Simulation summary

| crystal | case | functional | remark | quadrupole coupling C_Q of ¹⁷O [MHz] |
|---|---|---|---|---|
| InGaZnO₄ quenched into the amorphous state at 270 K ps⁻¹ | O atom (bonded to 1 In, 2 Ga and 1 Zn; 2.96 Å from the defect) at an O vacancy (charge +2; the missing O was bonded to 1 In, 1 Ga and 1 Zn; nearest metals In at 2.6 Å, Zn at 2.7 Å, Zn at 2.8 Å, Ga at 2.9 Å and In at 3.1 Å) | HSE06 on r2SCAN geometries | such values missed their lab check; a learned potential made the glass; includes a lasting rearrangement of the glass | -2.76 |